Formula	Space group	Theory	Remark	Result
CsAuH3	I4/mmm	DFT-PBEsol	-	directionally averaged hole effective mass (harmonic mean) 0.495 mₑ; Hill shear modulus 7.99 GPa; aggregate Young's modulus Y (VRH) 20.44 GPa; second-order elastic constant C11 28.50 GPa; second-order elastic constant C12 4.88 GPa; second-order elastic constant C13 11.98 GPa
CuNa₄CsO₂Se	P4/mmm	DFT-r2SCAN	-	directionally averaged hole effective mass (harmonic mean) 0.803 mₑ
Mg₃HgSe₃Te	P3m1	r2SCAN+rVV10	-	directionally averaged hole effective mass (harmonic mean) 0.284 mₑ
Zn₄Cd₃Te₇	R3m	DFT-PBEsol	-	directionally averaged hole effective mass (harmonic mean) 0.196 mₑ; Hill shear modulus 18.49 GPa; aggregate Young's modulus Y (VRH) 48.85 GPa; second-order elastic constant C11 72.73 GPa; second-order elastic constant C12 31.71 GPa
Hg₃ZnTeSe₃	Cm	TASK	-	directionally averaged hole effective mass (harmonic mean) 0.117 mₑ
AlSiS3	P-31m	DFT-r2SCAN	-	directionally averaged hole effective mass (harmonic mean) 0.502 mₑ; maximum zone-centre phonon frequency ω_max of the modelled cell 517.5 cm⁻¹
Sn₂CaO₅	C2/c	MS1	-	directionally averaged hole effective mass (harmonic mean) 2.046 mₑ
NaBSiS₄	I4̄	HLE16	doubtful	directionally averaged hole effective mass (harmonic mean) 1.093 mₑ
Pb₂SbAsO₄I₂	Amm2	vdW-DF3-opt1	-	directionally averaged hole effective mass (harmonic mean) 1.087 mₑ
Ga₂CaAs₂O₇	R32	DFT-PBEsol	-	directionally averaged hole effective mass (harmonic mean) 2.912 mₑ
NbBiPb₂O₆	C2/m	DFT-r2SCAN	-	directionally averaged hole effective mass (harmonic mean) 0.490 mₑ
ordered Cd₀.₄Zn₀.₆Te	I4̄m2	DFT-r2SCAN	-	directionally averaged hole effective mass (harmonic mean) 0.227 mₑ
KNaO6At2	R3	TASK	-	directionally averaged hole effective mass (harmonic mean) 0.358 mₑ
Bi₄O₄TeS	Cmmm	OFR2	-	directionally averaged hole effective mass (harmonic mean) 0.491 mₑ
GaMnInF₆	P312	AM05	-	directionally averaged hole effective mass (harmonic mean) 3.772 mₑ; maximum spin magnetic moment on a single atom 4.601 μ_B
SnAuNaSe₂	P2/c	DFT-PBEsol	doubtful: the gap is so narrow that the bands may be inverted	directionally averaged hole effective mass (harmonic mean) 0.416 mₑ